First-principles data

1. (2×1)-reconstructed Ge(100) surface with each dimer atom capped by a single Br, etch step (*Ge)2GeBr2 → the surface without it + GeBr2(g) (GeBr2 leaving; once the site has reacted with 1 Br2), lateral cell size: 1.28 nm²: HSE06-D3(BJ)//r2SCAN+rVV10 (remark: includes the strain of a crowded layer; its k-points omit Γ, so the gap may be too wide; one ligand starts as a bridge to another atom; other bonds change too) theoretical gap of the thin slab with its surface states (at the transition state) 1.29 eV, theoretical gap of the thin slab with its surface states (after the step, with any gaseous product gone) 0.70 eV, highest occupied level of the slab (after the step, with any gaseous product gone, relative to vacuum) -6.38 eV, lowest unoccupied level of the slab (after the step, with any gaseous product gone, relative to vacuum) -5.68 eV
2. Al(CH2CHCH2)(CH3)2 adsorbed on Al-terminated NiAl(100): rev-vdW-DF2 shortest bond from adsorbate Al to surface Al 2.64 Å, shortest bond from adsorbate C to surface Al 2.02 Å, longest Al-C bond length within the adsorbate 2.29 Å, C-C bond length within the adsorbate 1.53 Å
3. Ga-Zn-O in the amorphous phase (Ga:Zn at. ratio 1:2), O atom (of a hydroxyl; neighbours Zn at 1.91 Å (which has 4 O), Zn at 2.03 Å (4 O), Zn at 2.19 Å (5 O); H at 1.027 Å; 1.03 Å from the defect) at interstitial H (charge -1; as a hydroxyl; nearest metals Zn at 2.2 Å, Zn at 2.4 Å, Zn at 2.5 Å, Zn at 2.6 Å and Zn at 2.7 Å): r2SCAN meta-GGA (remark: such values missed their lab check; a learned potential made the glass; metals trap two of the electrons, and in HSE06 such forms are almost never as stable as charge +1; includes a lasting rearrangement of the glass) quadrupole coupling C_Q of ¹⁷O 4.00 MHz, field-gradient asymmetry η 0.38
4. Cu substituting for Ni at the (011) twin boundary in MnP-type NiSi, 3.01 solute atoms per nm²: r2SCAN meta-GGA shortest Cu-Si distance 2.37 Å, shortest Cu-Ni distance 2.57 Å, Bader charge of the Cu solute -0.11 e, expansion normal to the boundary, relative to the clean one 0.08 Å
5. a single Cr adatom on Fe(100): RPBE (remark: functionals disagree on its spin) distance to the nearest Fe atom (at the easiest hop's saddle) 2.21 Å, height above the clean surface's outermost atom (at the easiest hop's saddle) 1.16 Å, Bader charge (at the easiest hop's saddle) 0.31 e, magnitude of its Hirshfeld spin moment (at the easiest hop's saddle) 3.45 μB
6. gaseous ScF2, name: scandium difluoride: binary-encounter-Bethe (BEB) theory on G0W0 levels//ωB97X-D3(BJ) (remark: not checked against measurements) peak total electron-impact ionization cross section 6.36 Å², electron energy at the peak of the ionization cross section 96 eV
7. monoclinic ZrO2 (P21/c), F on O's site next to Ti on Zr's site, charge -1, spin 1, on the O site with 3 Zr at a mean 2.09 Å, about C1 symmetry, nucleus: Zr with 7 O at 2.09 to 2.27 Å, 3.28 Å from the atom with the most spin: PBEsol on HSE06 geometries (remark: not checked against measurements) quadrupole coupling eQVzz/h of ⁹¹Zr 12.8 MHz
8. the reaction CH3CH2OH* → CH3CHOH* + H* on Ru(0001) precovered with 2.0 CH2CHCHCH2 per nm², 1.02 nm² cell: optB88-vdW//rev-vdW-DF2 (remark: the same calculation in rev-vdW-DF2 missed its lab check on clean surfaces' barriers) activation barrier from the adsorbed reactant 0.84 eV, reverse activation barrier from the separately adsorbed products 0.94 eV
9. bare Ta(110) substrate, ordered monolayer of the thiol C11H22S (R-SH → RS* + ½ H2, R = undec-10-enyl), 5.21 molecules/nm², 2 per cell: rev-vdW-DF2 number of gauche bonds in the tails 0 per cell, mean number of bonds to the surface 4 per molecule, mean bond length from the molecule's S to the surface's Ta 2.63 Å
10. In-Zn-O in the amorphous phase (In:Zn at. ratio 2:1), O atom (bonded to 3 In and 1 Zn; to 2 In and 2 Zn without the defect; 2.66 Å from the defect) at an O vacancy (charge +2; the missing O was bonded to 3 In; nearest metals In at 2.0 Å, In at 2.0 Å, In at 2.2 Å, In at 3.4 Å and In at 3.4 Å): r2SCAN meta-GGA (remark: such values missed their lab check; a learned potential made the glass) quadrupole coupling C_Q of ¹⁷O -3.15 MHz, field-gradient asymmetry η 0.20
11. MgO (Fm-3m), Pd on Mg's site, charge +2: DFT (PBEsol) on-site force constant of Pd (in any direction) 37.7 eV/Å²
12. reaction Me-amd* → CH3NC(CH2)NCH3* + H* on Al/Cu-terminated θ-CuAl2(101), Me-amd: N,N'-dimethylacetamidinate: rev-vdW-DF2 (remark: this method missed its lab check) activation barrier from the adsorbed reactant 1.31 eV
13. reaction Mo(PhMe)2* → Mo(PhMe)* + PhMe* on Mo(110) precovered with 9.1 NH per nm², periodic surface cell of 1.75 square nanometres: r2SCAN+rVV10//rev-vdW-DF2 (remark: the same calculation in rev-vdW-DF2 missed its lab check on clean surfaces' barriers; the layer has a lower arrangement that the search missed; the path may rise further; only an estimate, as no saddle converged) activation barrier from the adsorbed reactant 0.65 eV
14. amorphous phase of In-Ga-Zn-O with 5:1:3 cation stoichiometry, In atom (with a share of the trapped electrons; neighbours O at 2.13, 2.18 and 2.29 Å; nearest metal Zn at 2.63 Å; 2.85 Å from the defect) at interstitial H (charge -1; as a hydroxyl; nearest metals Ga at 2.3 Å, Zn at 2.4 Å, In at 2.7 Å, Zn at 2.8 Å and In at 2.9 Å): r2SCAN meta-GGA (remark: such values missed their lab check, which had only other elements; a learned potential made the glass; it may ionize in a larger cell; metals trap two of the electrons, and in HSE06 such forms are almost never as stable as charge +1; includes a lasting rearrangement of the glass) quadrupole coupling C_Q of ¹¹⁵In 182 MHz, field-gradient asymmetry η 0.69
15. alpha-aluminium oxide (R-3c), rhenium dopant on an aluminum site, charge -1, spin 1/2, about C1 symmetry, nucleus: O with 3 Al at 1.81 to 1.93 Å and 1 Re at 2.09 Å, 2.09 Å from the atom with the most spin: HSE06 hybrid DFT principal ¹⁷O hyperfine value (smallest in size) 2.77 MHz, principal ¹⁷O hyperfine value (middle in size) 4.67 MHz, principal ¹⁷O hyperfine value (largest in size) -13.5 MHz, core-polarization part of the isotropic ¹⁷O hyperfine coupling 2.95 MHz
16. amorphous Ga-Zn oxide (Ga:Zn = 1:5), O atom (bonded to 4 Zn; 2.89 Å from the defect) at an O vacancy (charge +2; the missing O was bonded to 2 Ga and 1 Zn; nearest metals Ga at 2.1 Å, Zn at 2.6 Å, Zn at 3.0 Å, Ga at 3.3 Å and Zn at 3.4 Å): r2SCAN meta-GGA (remark: such values missed their lab check; a learned potential made the glass) quadrupole coupling C_Q of ¹⁷O -3.02 MHz, field-gradient asymmetry η 0.78